Formula  Space group  System  Functional  Remark  Transition level above valence band (+5/+4) [eV]
zincblende cadmium(II) sulfide  F-43m  tantalum in an interstitial position  G₀W₀@r2SCAN + r2SCAN relaxation energies  a lower state may be missing; spin-orbit coupling matters here, and is left out; less sure for a partly filled d or f shell; an unsure finite-size correction; not converged with the cell's size; not checked against measurements  0.71